DFT results

## bare TiN(100) slab, WCl5 adsorbed on a full inhibitor layer of acetic acid (bound by AcOH → C2H3O2* + ½ H2; 5.6 per nm²), less one molecule per cell,, simulation cell cross-section 1.78 nm²
optB88-vdW//r2SCAN+rVV10 results
remark: not checked against measurements
E$_{ads}$ of the molecule (negative = bound): -2.57 eV

## amorphous SiO$_2$ surface bearing 4.1 OH groups per nm², reaction O-H* + Ir(MeCp)(chd) → O-Ir(chd)* + MeCpH (Ir(MeCp)(chd) = (1,3-cyclohexadiene)(methylcyclopentadienyl)iridium) at a full inhibitor layer of (dimethylamino)trimethylsilane (bound by SiMe3(NMe2) + H* → SiC3H9* + C2H7N; 2.8 per nm²), simulation cell cross-section 1.45 nm²
rev-vdW-DF2//r2SCAN+rVV10 results
remark: not checked against measurements; from a constrained structure, not a true saddle; one patch of a glass that a learned potential made; the slab has a lower form
ΔE‡ relative to the separated reactants: 3.58 eV
activation energy E$_a$ referenced to the adsorbed state: 4.11 eV
inhibitor-induced shift in transition-state energy (inhibited minus uninhibited surface, each at its best site): 2.81 eV

## a-HfO$_2$ with 6.7 F/nm², reaction [C4H9S]* + MoO2Cl2 → Cl* + [C4H9S]MoO2Cl at a full inhibitor layer of butanethiol (bound by BuSH + F* → C4H9S* + HF; 4.2 per nm²), at a gas pressure of 10 Pa, in a 1.19 nm² simulation cell
transition-state theory on r2SCAN+rVV10 results
remark: not checked against measurements; an unconfirmed saddle; one patch of a glass that a learned potential made; the slab has a lower form; with estimated vibrations
activation energy for reaction out of the adsorbed state from the Arrhenius equation at 400 °C: 0.36 eV
log10(A / s⁻¹) for the reaction from the adsorbed state at 400 °C: 13.2
log10 of the surface reaction rate constant relative to the adsorbed state, k in s⁻¹, T = 400 °C: 10.6
log10 k$_r$ (reverse reaction, k$_r$ in s⁻¹) at 400 °C: 11.5
log10 of the reaction probability per surface collision at 400 °C: -1.0

## clean (110) surface of tungsten, reaction LaCp3 → C15H14La* + H* (by C-H scission; LaCp3 = tris(cyclopentadienyl)lanthanum) at a full inhibitor layer of butanethiol (bound by BuSH → C4H9S* + ½ H2; 6.1 per nm²), less one molecule per cell,, simulation cell cross-section 1.48 nm²
rev-vdW-DF2//r2SCAN+rVV10 results
remark: not checked against measurements; the inhibitors move aside, over an unknown barrier; the reference layer relaxed to a lower form; the top may be a constrained point on the way into the layer
ΔE‡ relative to the separated reactants: 3.61 eV
inhibitor-induced shift in transition-state energy (inhibited minus uninhibited surface, each at its best site): 6.56 eV

## H-terminated Ru(0001) with one H atom in every fcc hollow, MoF6 adsorbed, simulation cell cross-section 1.01 nm²
r2SCAN+rVV10 results
remark: not checked against measurements; a structure isn't fully relaxed
E$_{ads}$ of the molecule (negative = bound): -0.60 eV